At the DFT-PBEsol level, intermetallic LiNbRhGa (space group F-43m) shows a volume per atom of 14 Å3/atom.